- MgNiP (space group P63/mmc): LDA (VWN) calculated electronic band gap 0.00 eV
- TiAg3F7 (space group Cm): PBE0 calculated electronic band gap 4.33 eV
- Al2GaBN4 (space group Pm): HSE06 calculated electronic band gap 3.95 eV
- Mg5CaAs4 (space group P-3m1), -4.5% biaxial strain parallel to (10-10): HSE12 calculated electronic band gap 1.50 eV